First-principles data

Within r2SCAN+rVV10 on rescaled r2SCAN geometries, the V_Ta–N complex in hexagonal Ta2AlC (P6_3/mmc, hexagonal) (N adjacent to 3 Al and 1 Ta, including the cost of creating the Ta vacancy, relative to gas-phase N2 and pure tantalum) (remark: not checked against measurements; a site further from the vacancy may bind it more) is found to have a solution energy without ZPE correction of 2.46 eV and an energy of solution corrected for zero-point vibrations using r2SCAN frequencies of 2.50 eV.

Within r2SCAN+rVV10, a C atom (in C5HF6O2; bonded to O and 2 C; one of 2 alike) of reacted hexafluoroacetylacetone (enol) (split into C5HF6O2 (on Hf) and H (on O)) on fluorinated monoclinic HfO2(001) surface with 7.6 bridging F atoms per nm² (surface coverage 0.95 nm⁻²) (remark: one of several forms of this termination; the surface is metastable, as it has a lower form; other products may be lower) is found to have an interatomic distance between bonded C and O atoms of 1.26 Å, a shortest C-C bond distance of 1.39 Å, a largest bond length d(C–C) of 1.54 Å and a vertical position with respect to the top non-H surface atom prior to adsorption of 2.1 Å.

The band of the bend of OH bonded to Si (one mode per cell) at the reacting site after the step O-H* + HfCp(NMe2)3 → O-Hf(NMe2)3* + CpH on (101)-oriented alpha-cristobalite SiO2 with 4.9 Q3 Si-OH surface sites per nm² (computational cell 1.6 nm² in area) was studied in r2SCAN+rVV10 (remark: not checked against measurements; the product may have lower forms), where its surface-normal component of the infrared intensity per cell equals 25 km/mol.

Within DD-RSH-CAM, W_i in cubic ordered Ga0.75Al0.25P (P-43m, cubic) (ordered phase of the alloy) (remark: a lower state may be missing; a charge may not be stable; this method missed its lab check) is found to have a highest stable charge state of 3 e.

Within B3LYP-D4/C-PCM, the fourth transition state in the aqueous cleavage of the Si-O bond of SiF3-OSi(OH)3 (a cluster model of SiO2) by HF (4 further explicit waters, etchant at 1 mol/L, associative path; at this point: Si-O breaks) is found to have a Si–O distance to the leaving group of 3.071 Å and a magnitude of the unstable-mode frequency of 44 cm^-1.

Within harmonic transition-state theory on RPBE//rev-vdW-DF2, CHCCHCHCHC(ads) → CCHCHCHC(ads) + CH(ads) on Pt(111) is found to have a log10(kf/s⁻¹) at 200 °C of 0.9, a log10(kf/s⁻¹) at 300 °C of 3.1, a log10(kf/s⁻¹) at 400 °C of 4.6 and a 300 °C reverse rate constant per site at unit coverages, log10(k/s⁻¹) of -1.0.

As migration by the interstitial mechanism in rhombohedral LaAlO3 (R-3c) (path: the lowest for long-range travel, charge +3) was studied in PBEsol (remark: rough, as the host's stress is far from linear; an unconfirmed saddle; not checked against measurements), where its pressure derivative of the migration barrier, dE_m/dP equals -0.4 Å³, its biaxial strain sensitivity of the activation energy for migration, (001) plane, tension positive equals 14 meV/%, its lowest (signed) strain coefficient of the migration energy among orientations, under uniaxial tension along [100] equals -51 meV/% and its max. dE_m/dε over orientations (uniaxial stress ∥ [100], tensile ε > 0) equals 107 meV/%.

Within r2SCAN+rVV10, trigonal ZrS2 (P-3m1, trigonal) (1T, (0001)[-1100] shear, other stresses relaxed) (remark: the indices depend on the axes' setting, which may be turned 180° about c from the usual one) is found to have a strain along the plane normal under 17.5% shear of 5.2 %.

Within PW6B95-D3(BJ)//ωB97X-D3(BJ), vapor-phase SiHCl insertion into a bond of TiF4 producing Ti(SiHClF)F3 (remark: the same calculation in ωB97M-V missed its lab check on transition metals' reaction enthalpies) is found to have an enthalpy change from reactants to products at 298 K of -125.6 kJ mol⁻¹.

A C vacancy at the core of a Lomer edge dislocation in cubic C (Fd-3m, cubic) (Burgers vector 1/2⟨110⟩, line along ⟨110⟩, glide plane (001), core structure: 5/7 ring, one defect per 10.1 Å of line) was studied in HSE06 on r2SCAN geometries (remark: the same calculation in r2SCAN missed its lab check in Si; the crystal between the cell's cores is strongly sheared), where its binding energy to the dislocation in charge state -1 (positive = attractive) equals 2.48 eV, its binding energy to the dislocation in charge state +1 (positive = attractive) equals 2.23 eV, its binding energy to the dislocation in charge state 0 (positive = attractive) equals 2.48 eV and its binding energy to the dislocation in charge state -2 (positive = attractive) equals 3.65 eV.

Within RPBE//rev-vdW-DF2, the reaction WH2Cp2* → WHCp2* + H* on W(110) (remark: it probably has a faster way to split) is found to have an Ea,app (from the gas-phase reactant) of -2.59 eV.

the reaction MoBr4* + SiI3* → MoBr3* + SiBrI3* on Si-terminated hexagonal MoSi2(10-11) was studied in RPBE//rev-vdW-DF2 (remark: this method puts whole depositions too far uphill; the surface itself rearranges; an adsorbate has partly split), where its surface reaction energy ΔE, each adsorbate in its own cell equals 0.18 eV.

The etch step (*Ge)2(*GeH)Ge(SH) + HF(g) + H2O(g) → (*Ge)2(*GeH)GeF + H2O(g) + H2S(g) (HF replacing SH, with H2O as the proton's relay) on (2×1)-reconstructed Ge(100) with SH/H-capped dimers (one of each per dimer), every SH on the same side of the row (Ge site with initial Ge–S 2.26 Å and Ge–Ge 2.45/2.46/2.50 Å, 1.28 nm² cell) was studied in rev-vdW-DF2//r2SCAN+rVV10 (remark: r2SCAN+rVV10 missed its lab check on barriers), where its reaction barrier with respect to the adsorbed reactant equals 1.01 eV, its transition-state energy vs. reactants at infinite separation equals -0.02 eV, its backward barrier from the adsorbed product state equals 0.06 eV and its overall barrier including desorption (largest rise from any state to a later one) equals 1.25 eV.

Within transition-state theory with Eckart tunneling on ωB97M-V//ωB97X-D3(BJ), the gas-phase oxidative addition RhH(PF3)3 + SiH2Cl2 → RhH(SiH2Cl)Cl(PF3)3 (remark: this method missed its lab check on rates; may be far slower at low pressure) is found to have a log10 of the high-pressure-limit rate constant (cm³ molecule⁻¹ s⁻¹) at 100 °C of -20.3, a log10 of the high-pressure-limit rate constant (cm³ molecule⁻¹ s⁻¹) at 200 °C of -19.5, a log10 of the high-pressure-limit rate constant (cm³ molecule⁻¹ s⁻¹) at 300 °C of -18.9 and a log10 of the high-pressure-limit rate constant (cm³ molecule⁻¹ s⁻¹) at 400 °C of -18.5.

A Zn atom (bonded to 4 O; 3.91 Å from the defect) at interstitial H (charge -1; as a hydroxyl; nearest metals Ga at 2.3 Å, Ga at 2.5 Å, Ga at 2.5 Å, Zn at 3.0 Å and Zn at 3.5 Å) in amorphous Ga-Zn oxide (Ga:Zn = 1:2) was studied in r²SCAN (remark: such values missed their lab check; a learned potential made the glass; metals trap two of the electrons, and in HSE06 such forms are almost never as stable as charge +1), where its QCC C_Q for Zn-67 equals -12.9 MHz and its EFG asymmetry parameter η equals 0.52.

The (B_Ga + Fe_Ga) complex in alpha-GaN (spin state with total moment 5 μB for defect charge 0 and 4 μB for defect charge -1) was studied in HISS (remark: this method missed its lab check), where its trap level Et − Ev (0/-) equals 2.61 eV and its trap depth Ec − Et (0/-) equals 1.45 eV.